Calculated properties

crystal	system	functional	Hirshfeld charge on the Te atom [e]	Hirshfeld charge on the Cl atom [e]	Hirshfeld charge on the methylamido ligand [e]	Hirshfeld spin population on the Te atom	Hirshfeld spin population on the Cl atom	Hirshfeld spin population on the methylamido ligand
gaseous TeCl(NHMe)⁻	doublet, anion of: chloro(methylamido)tellurium	ωB97X-D3(BJ)	-0.11	-0.64	-0.25	0.73	0.07	0.20